When KGaO₂ (potassium metagallate) (P6₃/mmc, no. 194) is calculated with SCAN+rVV10, the mean electron mass is 0.34 m_e. When Sc2InAlN4 (R3m) is calculated with WC, the mean electron mass is 0.43 m_e.